Simulation summary

DFT (r2SCAN) gives Y2Cu7In3 (P2/m, monoclinic) a V_zz(Y) of 3.81 ×10²¹ V/m² and an asymmetry parameter of the electric field gradient at Y of 0.38.

DFT (r2SCAN) predicts that LaPd3Sn2 (C2/m, monoclinic) has a g(E_F) of 0.49 per eV per atom.